DFT results

crystal & space group & functional & lowest ω$_{opt}$(Γ) (< 0 if imaginary) [cm^-1] \\
\hline
Mg$_{3}$BAsO$_{3}$ & No. 194 & SevenNet-l3i5 (machine-learned potential) & -226.6 \\
Ba$_{2}$SH$_{2}$ & No. 139 & PET-MAD-S 1.6 (machine-learned potential) & 77.49 \\